{"formula": "Na2InGaH4", "sg": "Amm2, No. 38", "case": "+1.6% axial strain in the [001] direction", "xc": "optB88-vdW", "strain energy E_s [meV per atom]": 0.344, "uniaxial stress σ (positive in tension) [GPa]": 0.568}
{"formula": "BeCd3S4", "sg": "P-43m, No. 215", "case": "+1% (001) biaxial strain", "xc": "r²SCAN+D3(BJ)-ATM", "strain energy E_s [meV per atom]": 0.938, "average in-plane stress (tensile positive) [GPa]": 0.680}
{"formula": "In4Sn", "sg": "C2/m, No. 12", "case": "+1.5% equibiaxial strain in (001), other strain components zero", "xc": "PET-OMat-S (machine-learned potential)", "strain energy E_s [meV per atom]": 2.824, "average in-plane stress (tensile positive) [GPa]": 1.056}
{"formula": "In2Ga2As3Sb", "sg": "P3m1, No. 156", "case": "+0.5% (0001) biaxial strain", "xc": "PET-OMat-S (machine-learned potential)", "strain energy E_s [meV per atom]": 0.409, "average in-plane stress (tensile positive) [GPa]": 0.461}
{"formula": "MgCdZnO3", "sg": "P3m1, No. 156", "case": "-0.75% axial strain in the [1-100] direction", "xc": "r2SCAN meta-GGA", "strain energy E_s [meV per atom]": 0.219, "uniaxial stress σ (positive in tension) [GPa]": -0.660}
{"formula": "Sr4ZnCdBi4", "sg": "Cm, No. 8", "case": "+3.6% equibiaxial strain in (001), other strain components zero", "xc": "GGA-PBEsol", "strain energy E_s [meV per atom]": 22.44, "average in-plane stress (tensile positive) [GPa]": 2.731}
{"formula": "K2CaCdSb2", "sg": "P-4m2, No. 115", "case": "+2.4% [100] uniaxial strain, lateral dimensions fixed", "xc": "PET-MAD-S 1.6 (machine-learned potential)", "strain energy E_s [meV per atom]": 2.729, "uniaxial stress σ (positive in tension) [GPa]": 1.046}
{"formula": "BeGeN2", "sg": "I-42d", "case": "+1.6% biaxial strain in the (100) plane, other dimensions held", "xc": "TM", "strain energy E_s [meV per atom]": 6.278, "average in-plane stress (tensile positive) [GPa]": 7.158}